Relaxed structures from a DFT study of these cases:
- tetrakis(ethylmethylamido)hafnium adsorbed on Si(100)-(2×1), with one OH and one H on each dimer, and every OH on the same side of the row
- the reaction O-H* + Hf(NEtMe)4 → O-Hf(NEtMe)3* + HNEtMe (Hf(NEtMe)4 = tetrakis(ethylmethylamido)hafnium) on Si(100)-(2×1), with one OH and one H on each dimer, and every OH on the same side of the row
- the reaction Si-H* + Hf(NEtMe)4 → Si-Hf(NEtMe)3* + HNEtMe (Hf(NEtMe)4 = tetrakis(ethylmethylamido)hafnium) on Si(100)-(2×1), with one OH and one H on each dimer, and every OH on the same side of the row

They can include metastable forms and reference structures, such as a clean host or a free molecule. Learned potentials proposed many of the starting structures, and made any amorphous part.

A slab (H24O4Si56), relaxed in r2SCAN+rVV10 with the first 32 atoms held:
84
Lattice="10.8715 0 0 0 10.8715 0 0 0 32.5" pbc="T T F"
H 0.806 0.806 6.006
H 6.239 0.804 6
H 1.912 1.912 6.006
H 7.35 1.914 6
H 3.524 3.524 6.006
H 8.957 3.522 6
H 4.63 4.63 6.006
H 10.068 4.632 6
H 0.804 6.239 6
H 6.242 6.242 6.006
H 7.348 7.348 6.006
H 1.914 7.35 6
H 3.522 8.957 6
H 8.959 8.959 6.006
H 4.632 10.068 6
H 10.066 10.066 6.006
Si 0 0 6.928
Si 5.436 0 6.928
Si 2.718 2.718 6.928
Si 8.154 2.718 6.928
Si 0 5.436 6.928
Si 5.436 5.436 6.928
Si 2.718 8.154 6.928
Si 8.154 8.154 6.928
Si 4.077 1.359 8.287
Si 9.513 1.359 8.287
Si 1.359 4.077 8.287
Si 6.795 4.077 8.287
Si 4.077 6.795 8.287
Si 9.513 6.795 8.287
Si 1.359 9.513 8.287
Si 6.795 9.513 8.287
Si 8.131 0.023 9.644
Si 5.457 2.696 9.643
Si 10.849 2.741 9.644
Si 8.176 5.415 9.643
Si 2.695 5.458 9.644
Si 0.021 8.132 9.644
Si 5.414 8.177 9.644
Si 2.74 10.851 9.644
Si 1.359 1.36 10.923
Si 4.074 4.075 10.922
Si 6.794 6.796 10.922
Si 9.51 9.511 10.922
Si 6.795 1.36 11.079
Si 9.514 4.079 11.08
Si 1.359 6.795 11.079
Si 4.078 9.515 11.079
Si 2.725 2.708 12.246
Si 5.446 5.423 12.238
Si 8.162 8.144 12.246
Si 0.011 10.859 12.238
Si 8.157 2.716 12.474
Si 0.005 5.433 12.48
Si 2.722 8.152 12.474
Si 5.441 10.869 12.479
Si 9.584 1.278 13.712
Si 4.016 1.425 13.733
Si 1.429 3.997 13.729
Si 6.732 4.141 13.729
Si 4.148 6.714 13.712
Si 9.451 6.861 13.734
Si 6.864 9.433 13.727
Si 1.296 9.577 13.729
Si 2.219 0.501 14.938
Si 0.492 2.199 14.943
Si 4.937 3.223 14.943
Si 3.217 4.929 14.946
Si 7.654 5.937 14.939
Si 5.928 7.636 14.943
Si 10.373 8.66 14.943
Si 8.652 10.366 14.945
H 2.577 0.136 16.343
H 5.303 2.862 16.346
H 8.014 5.57 16.343
H 10.738 8.302 16.347
O 10.822 2.561 16.478
O 2.703 5.329 16.479
O 5.385 8.002 16.476
O 8.136 10.767 16.477
H 8.684 0.532 16.948
H 3.246 5.972 16.947
H 0.513 3.146 16.994
H 5.934 8.607 16.984

A slab (C9H47HfN3O4Si56), relaxed in r2SCAN+rVV10 with the first 32 atoms held:
120
Lattice="10.8715 0 0 0 10.8715 0 0 0 32.5" pbc="T T F"
H 0.806 0.806 6.006
H 6.239 0.804 6
H 1.912 1.912 6.006
H 7.35 1.914 6
H 3.524 3.524 6.006
H 8.957 3.522 6
H 4.63 4.63 6.006
H 10.068 4.632 6
H 0.804 6.239 6
H 6.242 6.242 6.006
H 7.348 7.348 6.006
H 1.914 7.35 6
H 3.522 8.957 6
H 8.959 8.959 6.006
H 4.632 10.068 6
H 10.066 10.066 6.006
Si 0 0 6.928
Si 5.436 0 6.928
Si 2.718 2.718 6.928
Si 8.154 2.718 6.928
Si 0 5.436 6.928
Si 5.436 5.436 6.928
Si 2.718 8.154 6.928
Si 8.154 8.154 6.928
Si 4.077 1.359 8.287
Si 9.513 1.359 8.287
Si 1.359 4.077 8.287
Si 6.795 4.077 8.287
Si 4.077 6.795 8.287
Si 9.513 6.795 8.287
Si 1.359 9.513 8.287
Si 6.795 9.513 8.287
Si 5.451 2.685 9.643
Si 10.853 2.74 9.641
Si 8.184 5.424 9.639
Si 2.692 5.459 9.648
Si 0.01 8.124 9.643
Si 5.411 8.184 9.642
Si 2.753 10.858 9.641
Si 8.126 0.022 9.652
Si 1.381 1.375 10.916
Si 4.062 4.055 10.919
Si 6.807 6.814 10.912
Si 9.499 9.498 10.928
Si 6.774 1.346 11.095
Si 9.518 4.081 11.069
Si 1.348 6.795 11.084
Si 4.09 9.529 11.085
Si 5.478 5.395 12.176
Si 0.062 10.826 12.187
Si 2.708 2.725 12.291
Si 8.12 8.176 12.288
Si 8.158 2.713 12.445
Si 5.421 0.004 12.543
Si 10.87 5.422 12.492
Si 2.717 8.172 12.451
Si 9.628 1.259 13.588
Si 4.173 6.704 13.582
Si 6.731 4.127 13.714
Si 9.426 6.855 13.717
Si 1.332 9.606 13.748
Si 3.947 1.414 13.792
Si 1.416 4.016 13.806
Si 6.85 9.46 13.852
Si 0.485 2.135 14.923
Si 4.918 3.24 14.93
Si 3.255 5.009 14.921
Si 7.634 5.928 14.936
Si 10.392 8.638 14.891
Si 8.75 10.416 14.93
Si 5.865 7.582 14.952
Si 2.231 0.445 15.148
H 5.309 2.922 16.341
H 8.004 5.545 16.338
H 10.761 8.233 16.276
O 10.673 2.43 16.449
O 2.948 5.647 16.432
O 8.553 0.173 16.464
H 10.252 3.291 16.538
O 5.221 7.672 16.487
H 9.158 0.911 16.637
H 5.349 0.498 16.667
H 3.608 6.321 16.663
H 6.424 9.987 16.832
H 4.882 8.513 16.87
C 5.775 10.662 17.396
H 2.906 3.582 17.516
H 1.718 2.303 17.679
H 1.377 8.734 17.819
Hf 3.025 0.145 17.851
H 6.421 0.361 18.071
H 9.995 9.844 18.135
N 4.727 9.929 18.109
C 2.505 2.852 18.23
H 9.974 8.121 18.519
N 3.545 1.903 18.617
H 6.115 8.499 18.748
H 5.108 3.307 18.772
C 1.029 9.049 18.818
C 10.378 9.089 18.823
H 1.045 4.24 18.976
H 3.818 7.546 19.1
C 5.305 9.108 19.171
N 1.664 10.32 19.152
C 4.66 2.474 19.332
C 1.834 3.599 19.375
H 5.43 1.718 19.491
H 1.371 8.271 19.518
C 4.287 8.205 19.835
H 9.998 9.305 19.823
H 2.544 4.244 19.895
H 5.774 9.766 19.919
H 1.391 2.913 20.098
H 4.363 2.856 20.316
H 3.502 8.788 20.32
H 0.292 0.279 20.547
C 1.326 10.793 20.48
H 4.77 7.581 20.587
H 1.987 0.741 20.762
H 1.442 9.989 21.223

A slab (C12H56HfN4O4Si56), relaxed in r2SCAN+rVV10 with the first 32 atoms held:
133
Lattice="10.8715 0 0 0 10.8715 0 0 0 32.5" pbc="T T F"
H 0.806 0.806 6.006
H 6.239 0.804 6
H 1.912 1.912 6.006
H 7.35 1.914 6
H 3.524 3.524 6.006
H 8.957 3.522 6
H 4.63 4.63 6.006
H 10.068 4.632 6
H 0.804 6.239 6
H 6.242 6.242 6.006
H 7.348 7.348 6.006
H 1.914 7.35 6
H 3.522 8.957 6
H 8.959 8.959 6.006
H 4.632 10.068 6
H 10.066 10.066 6.006
Si 0 0 6.928
Si 5.436 0 6.928
Si 2.718 2.718 6.928
Si 8.154 2.718 6.928
Si 0 5.436 6.928
Si 5.436 5.436 6.928
Si 2.718 8.154 6.928
Si 8.154 8.154 6.928
Si 4.077 1.359 8.287
Si 9.513 1.359 8.287
Si 1.359 4.077 8.287
Si 6.795 4.077 8.287
Si 4.077 6.795 8.287
Si 9.513 6.795 8.287
Si 1.359 9.513 8.287
Si 6.795 9.513 8.287
Si 8.132 0.026 9.646
Si 5.466 2.7 9.645
Si 10.844 2.74 9.642
Si 8.167 5.411 9.645
Si 2.697 5.459 9.642
Si 0.022 8.141 9.645
Si 5.415 8.174 9.644
Si 2.738 10.843 9.641
Si 1.345 1.344 10.912
Si 4.088 4.087 10.919
Si 6.786 6.789 10.931
Si 9.516 9.525 10.93
Si 6.807 1.369 11.088
Si 9.496 4.065 11.078
Si 1.361 6.799 11.073
Si 4.083 9.514 11.076
Si 2.742 2.683 12.192
Si 8.172 8.138 12.228
Si 10.863 0.013 12.275
Si 5.43 5.438 12.274
Si 10.859 5.431 12.446
Si 8.162 2.713 12.52
Si 2.727 8.153 12.473
Si 5.455 10.869 12.467
Si 1.432 3.98 13.624
Si 4.017 1.418 13.707
Si 9.452 6.85 13.72
Si 6.899 9.445 13.695
Si 1.298 9.573 13.716
Si 9.583 1.286 13.814
Si 6.722 4.149 13.761
Si 4.135 6.743 13.766
Si 2.241 0.48 14.928
Si 0.572 2.224 14.936
Si 4.891 3.233 14.928
Si 3.16 4.907 14.894
Si 7.638 5.971 14.94
Si 5.943 7.698 14.949
Si 10.398 8.627 14.93
Si 8.666 10.317 15.007
H 2.639 0.1 16.312
H 10.792 8.22 16.313
H 5.152 2.886 16.358
O 2.456 5.127 16.391
H 7.992 5.651 16.354
H 7.293 2.168 16.483
O 0.282 2.805 16.508
H 8.799 3.076 16.468
O 5.51 8.166 16.483
O 8.148 10.541 16.541
H 0.839 3.572 16.751
H 6.073 8.851 16.864
H 8.469 0.426 17.149
C 8.02 2.682 17.124
H 2.97 5.507 17.11
H 9.816 4.89 17.419
H 7.498 3.536 17.581
H 0.291 5.987 17.666
H 5.862 1.092 17.846
H 10.082 9.927 18.005
N 8.588 1.785 18.134
H 1.728 9.786 18.089
H 3.217 0.946 18.186
C 10.485 5.293 18.183
H 6.652 10.509 18.463
C 6.363 0.658 18.714
N 1.178 0.825 18.772
Hf 10.575 2.235 18.797
H 2.528 2.445 18.808
C 2.52 1.356 18.931
N 0.306 4.225 18.882
H 9.866 5.893 18.871
C 10.615 9.704 18.931
C 1.156 10.256 18.907
H 2.123 6.349 18.97
H 10.624 8.619 19.05
H 3.054 4.834 19.091
C 7.569 1.482 19.162
H 5.638 0.619 19.529
H 7.194 2.433 19.572
C 2.353 5.493 19.61
H 1.678 9.966 19.836
H 10.046 10.13 19.763
H 2.934 1.127 19.926
H 8.066 0.963 19.984
C 1.088 4.729 20
H 2.857 5.88 20.499
H 9.053 3.815 20.637
H 1.369 3.886 20.64
H 0.461 5.391 20.622
N 10.252 2.095 20.81
H 0.745 0.624 21.316
C 9.385 3.1 21.399
C 0.008 1.257 21.814
H 8.48 2.676 21.854
H 9.337 10.605 21.935
H 9.909 3.675 22.178
H 0.564 1.889 22.53
C 9.913 0.377 22.605
H 9.208 0.971 23.189
H 10.461 10.61 23.301

A slab (H24O4Si56), relaxed in r2SCAN+rVV10 with the first 32 atoms held:
84
Lattice="10.8715 0 0 0 10.8715 0 0 0 32.5" pbc="T T F"
H 0.806 0.806 6.006
H 6.239 0.804 6
H 1.912 1.912 6.006
H 7.35 1.914 6
H 3.524 3.524 6.006
H 8.957 3.522 6
H 4.63 4.63 6.006
H 10.068 4.632 6
H 0.804 6.239 6
H 6.242 6.242 6.006
H 7.348 7.348 6.006
H 1.914 7.35 6
H 3.522 8.957 6
H 8.959 8.959 6.006
H 4.632 10.068 6
H 10.066 10.066 6.006
Si 0 0 6.928
Si 5.436 0 6.928
Si 2.718 2.718 6.928
Si 8.154 2.718 6.928
Si 0 5.436 6.928
Si 5.436 5.436 6.928
Si 2.718 8.154 6.928
Si 8.154 8.154 6.928
Si 4.077 1.359 8.287
Si 9.513 1.359 8.287
Si 1.359 4.077 8.287
Si 6.795 4.077 8.287
Si 4.077 6.795 8.287
Si 9.513 6.795 8.287
Si 1.359 9.513 8.287
Si 6.795 9.513 8.287
Si 8.131 0.023 9.644
Si 5.457 2.696 9.644
Si 10.849 2.741 9.644
Si 8.175 5.415 9.643
Si 2.695 5.458 9.644
Si 0.022 8.131 9.644
Si 5.414 8.177 9.644
Si 2.74 10.851 9.643
Si 1.359 1.36 10.921
Si 4.074 4.076 10.923
Si 6.794 6.795 10.923
Si 9.51 9.51 10.921
Si 6.794 1.359 11.079
Si 9.514 4.08 11.079
Si 1.36 6.795 11.08
Si 4.078 9.514 11.08
Si 2.724 2.709 12.245
Si 5.445 5.423 12.24
Si 8.161 8.144 12.246
Si 0.011 10.857 12.235
Si 8.158 2.716 12.473
Si 0.004 5.433 12.479
Si 2.722 8.151 12.476
Si 5.441 10.869 12.48
Si 9.585 1.276 13.707
Si 4.014 1.425 13.732
Si 1.428 3.998 13.728
Si 6.734 4.141 13.73
Si 4.148 6.713 13.716
Si 9.45 6.861 13.733
Si 6.865 9.434 13.728
Si 1.297 9.577 13.728
Si 2.218 0.501 14.938
Si 0.491 2.199 14.94
Si 4.937 3.222 14.941
Si 3.215 4.927 14.945
Si 7.654 5.938 14.941
Si 5.929 7.638 14.945
Si 10.373 8.659 14.941
Si 8.655 10.367 14.945
H 2.576 0.137 16.343
H 5.299 2.857 16.345
H 8.016 5.573 16.345
H 10.74 8.297 16.343
O 10.81 2.559 16.472
O 2.698 5.319 16.48
O 5.389 8.01 16.477
O 8.149 10.775 16.478
H 8.674 0.576 16.924
H 0.495 3.143 16.995
H 3.257 5.937 16.962
H 5.937 8.618 16.983
